cubic ZrCd$_{2}$SiO$_{6}$ [Fm$\bar{3}$m, cubic], lattice fixed to that of Cd$_{2}$TiSiO$_{6}$ by DFT-LDA → calculated smallest direct gap 0.285 eV
hexagonal GaBAs$_{2}$ [P$\bar{6}$m2, hexagonal], lattice fixed to that of GaBP$_{2}$ by r2SCAN+rVV10 → calculated smallest direct gap 0.820 eV
wurtzite CdSe, uniaxially strained by +0.5% along [0001] by HSE06@PBE → calculated smallest direct gap 1.286 eV [expt.: unstrained CdSe (P63mc): band gap = 1.74 eV (300 K)]
In2AlN3 [Imm2], -1.2% uniaxial strain along [001] by LAK → calculated smallest direct gap 1.314 eV